Calculated properties

| compound | symmetry | method | result |
|---|---|---|---|
| Zn₄Mg₂Se₅Te | Cm, #8 | M11 | calculated lowest direct band-gap energy E_dir 7.101 eV |
| NiAl | C2/m, #12 | r2SCAN meta-GGA | average first-shell bond length around the Ni site 2.502 Å |
| B2 RuHf | Pm3̄m, #221 | DFT (PBEsol) | N(E) within ~0.2 eV of E_F 0.230 states/eV per atom; Fermi-surface average of v_F 7.219 10⁵ m/s |
| Mn2Zn3Al3 | Pmmm | PET-OMat-S (machine-learned potential) | lowest zone-centre optic mode frequency (negative when imaginary) 129.9 cm-1 |